1. BeZnGe2As4 in I-42m, self-trapped hole: DFT-r2SCAN (remark: no self-trapped carrier was found) trapping energy 0.00 eV